{"formula": "AlN(10-10), with one OH on each top Al and one H on each top N, after adsorbing 1.1 HCl per nm²", "case": "in-plane supercell area: 0.93 nm2", "xc": "r2SCAN+rVV10", "remark": "from a provisional projection; the starting surface has a lower form", "mean Cl-Al ICOHP (added Cl bonded to 1 Al) [eV]": -6.79, "mean Cl-Al bond order ICOBI (added Cl bonded to 1 Al)": 0.77}
{"formula": "non-crystalline In-Zn oxide of metal composition In:Zn = 1:2", "case": "O atom (bonded to 1 In and 3 Zn at 2.01 to 2.17 Å), pristine, quenched model 1", "xc": "r2SCAN with semicore states", "remark": "such values missed their lab check; a learned potential made the glass", "quadrupole coupling C_Q of ¹⁷O [MHz]": 3.64}